At the BEEF-vdW level, Pt3Ni5 in I-4m2 (on the lattice of Pt3Pd5) shows a D(E) averaged from about 0.2 eV below to about 0.2 eV above EF of 1.786 states/eV per atom, a spin polarisation near the Fermi level of -84.90 % and a maximum atom-resolved spin moment of 0.882 μ_B.